ordered Si0.5Ge0.5, migration of the Ar interstitial, ordered zinc-blende, net charge 0 by DFT-r2SCAN -> migration energy barrier for 3D percolation 1.36 eV
GaN, V_N migration, wurtzite, triply positive by RPA+ on r2SCAN's orbitals (remark: not checked against measurements) -> E_mig for one 3.18 Å hop (second-shortest jump length) 2.50 eV
MgO (space group Fm-3m), In migration by the vacancy mechanism, rock-salt, on Mg's site, paired with a vacancy of Mg, charge -1 by DFT-r2SCAN -> migration energy (Em) for three-dimensional transport 2.27 eV, highest TS energy among impurity hops 2.27 eV
Ge, migration of the Sn interstitial, diamond-cubic, doubly positive by DFT-r2SCAN -> migration energy barrier for 3D percolation 1.29 eV
InGaAs2 (space group P-4m2), Ta migration by the interstitial mechanism, ordered zinc-blende, charge +2, unpaired electrons: 1 by DFT-r2SCAN (remark: The search reached its limit of time before it had tried every likely hop, so a lower path is likelier than usual) -> E_mig within the (0 0 1) plane 1.14 eV, upper bound on the 3D migration barrier 1.23 eV
CaF2 (space group Fm-3m), migration of the S interstitial, fluorite-type, doubly positive by DFT-r2SCAN -> migration energy (Em) for three-dimensional transport 1.09 eV
InP (space group F-43m), migration of the As interstitial, zinc-blende, singly positive by DFT-HSE06 (remark: The lowest form's or the saddle's largest moves, in the smaller cell and then in HSE06, add up to over 0.8 Å, so HSE06's value is less sure) -> migration energy (Em) for three-dimensional transport 0.71 eV
La2O3, migration of the Sc_La–V_La pair, hexagonal, triply negative by DFT-r2SCAN (remark: this method missed its lab check) -> E_mig (within the (0 0 1) plane) 1.73 eV
LaAlO3 (space group R-3c), C migration by the interstitial mechanism, rhombohedral, charge -2 by DFT-HSE06 -> migration energy (Em) for three-dimensional transport 2.24 eV
HfSiO4, migration of the F interstitial, zircon-type, singly positive by RPA+ on r2SCAN's orbitals (remark: this method missed its lab check) -> migration energy along the [1 0 0] direction 1.89 eV
GaP, Mo migration by the interstitial mechanism, zinc-blende, charge 0 by DFT-HSE06 (remark: If the spin changes on the way, to 4 unpaired electrons, the barrier in r2SCAN could be as low as 1.72 eV; If the spin changes on the way, to 4 unpaired electrons, the barrier in HSE06 could be as low as 1.74 eV; If the spin changes on the way, to 2 unpaired electrons, the barrier in r2SCAN in the smaller cell could be as low as 2.10 eV) -> migration energy barrier for 3D percolation 2.45 eV
WS2 (space group P63/mmc), migration of the Ta interstitial, bulk 2H, net charge 0, unpaired electrons: 5 by DFT-r2SCAN (remark: If the spin changes on the way, to 1 unpaired electrons, the barrier in r2SCAN could be as low as 1.19 eV; If the spin changes on the way, to 1 unpaired electrons, the barrier in HSE06 could be as low as 1.63 eV; If the spin changes on the way, to 3 unpaired electrons, the barrier in r2SCAN could be as low as 1.25 eV; If the spin changes on the way, to 3 unpaired electrons, the barrier in HSE06 could be as low as 1.65 eV) -> E_mig within the (0 0 1) plane 1.91 eV, upper bound on the 3D migration barrier 3.21 eV
Ba3SrTi4O12 (space group I4mm), Ba migration by the vacancy mechanism, charge: 2, path: the easiest by HSE06 on a learned potential's paths -> migration energy ΔEm 4.18 eV
HfO2 (space group Pca21), migration of the He interstitial, polar orthorhombic, net charge 0 by DFT-HSE06 -> migration energy along [0 0 1] 1.41 eV
SiC, migration of the Mn interstitial, 3C, doubly positive, unpaired electrons: 5 by RPA+ on r2SCAN's orbitals (remark: this method missed its lab check) -> migration energy barrier for 3D percolation 2.66 eV
Y2O3, migration of the As interstitial, bixbyite, singly negative by DFT-r2SCAN (remark: this method missed its lab check) -> migration energy barrier for 3D percolation 1.16 eV
Ga2O3, migration of the Si_Ga–V_Ga pair, β-phase, doubly negative by DFT-HSE06 (remark: r2SCAN's barrier changed by +0.40 eV from the smaller supercell to the larger, so it may not be converged in the cell's size; this method missed its lab check) -> E_mig (within the (1 0 0) plane) 3.28 eV
BN, migration of the Br interstitial, zinc-blende, singly negative by RPA+ on HSE06's orbitals (remark: this method missed its lab check) -> migration energy barrier for 3D percolation 4.06 eV
ScSb3Te6 (space group R-3m), migration of the Sc interstitial, ion charge: 3, path: the easiest by r2SCAN+rVV10 on a learned potential's paths -> migration energy ΔEm 1.08 eV
Sr4Bi2O (space group I4/mmm), migration of the Sr interstitial, ion charge: 2, path: the easiest by HSE06 on a learned potential's paths -> migration energy ΔEm 0.64 eV
AlAs, migration of the Sn interstitial, zinc-blende, net charge 0 by RPA+ on r2SCAN's orbitals -> migration energy barrier for 3D percolation 0.78 eV
BAs (space group F-43m), migration of the Se_As–V_As pair, zinc-blende, net charge 0 by DFT-r2SCAN (remark: In r2SCAN the search met a form with two or more host atoms on other elements' sites, 4.9 eV under the path's top; The r2SCAN search in 64 sites also met a path whose top is at only about 6.1 eV; The program warned of unstable_filling at the lowest form or on the highest hop, so an electronic state may not be the lowest; At the highest saddle the closed shell isn't the lowest electronic state) -> migration energy (Em) for three-dimensional transport 6.68 eV
GeO2 (space group P42/mnm), migration of the Zr interstitial, rutile, net charge +4 by DFT-r2SCAN (remark: In r2SCAN a form with the displaced host atom further from the guest, or the host further rearranged, lies up to 0.6 eV below the lowest compact form) -> migration energy (Em) for three-dimensional transport 1.96 eV
ZrO2, migration of the Co interstitial, monoclinic, triply positive, unpaired electrons: 2 by DFT-HSE06 (remark: If the spin changes on the way, to 4 unpaired electrons, the barrier in r2SCAN could be as low as 2.93 eV; this method missed its lab check) -> E_mig (within the (1 0 0) plane) 2.81 eV
LiTaO3, migration of the Na interstitial, rhombohedral, singly positive by RPA+ on r2SCAN's orbitals (remark: this method missed its lab check) -> migration energy barrier for 3D percolation 2.29 eV
ZnSe, migration of the Mn interstitial, zinc-blende, singly positive, unpaired electrons: 4 by RPA+ on HSE06's orbitals (remark: this method missed its lab check) -> migration energy barrier for 3D percolation 0.40 eV
YMgNi2 (space group Amm2), migration of the Ni interstitial, path: the easiest by r2SCAN on a learned potential's paths -> migration energy ΔEm 0.32 eV
Cu3TaTeSe3 (space group R3m), Cu migration by the interstitial mechanism, charge: 1, path: the easiest by HSE06 on a learned potential's paths -> migration energy ΔEm 0.18 eV
wurtzite-stannite Cu2MgSiSe4, migration of the Cu interstitial, ion charge: 1, path: the easiest by HSE06 on a learned potential's paths -> migration energy ΔEm 0.23 eV
ThO2, V_Th migration, fluorite-type, net charge -4 by DFT-HSE06 (remark: not checked against measurements) -> single-hop diffusion barrier at the shortest hop distance of 3.96 Å 5.24 eV
In2O3, Cu migration by the interstitial mechanism, bixbyite, charge +2, unpaired electrons: 1 by DFT-HSE06 (remark: this method missed its lab check) -> migration energy barrier for 3D percolation 0.27 eV
Y3Al5O12 (space group Ia-3d), migration of the S_O–V_O pair, garnet, net charge 0 by DFT-r2SCAN (remark: At the highest saddle the closed shell isn't the lowest electronic state) -> migration energy along [1 -1 -1] 3.53 eV, highest TS energy among impurity hops 2.97 eV, upper bound on the 3D migration barrier 3.65 eV